DFT results

formula & symmetry & method & result \\
\hline
Ba5Nb2O9(O2) & Cm & r2SCANh & formation energy -2.96 eV/atom \\
La2ZnPtO6 & R-3 & HSE & calculated least direct gap 3.45 eV \\
MgZrN2 & I41/amd & r²SCAN & calculated band gap 1.01 eV \\
Ag on Pd(100) (substrate temperature 400 K, deposition rate 100 ML/s) & - & PBE hop and exchange barriers with kinetic Monte Carlo & atoms swapped into the seed 0.0 % \\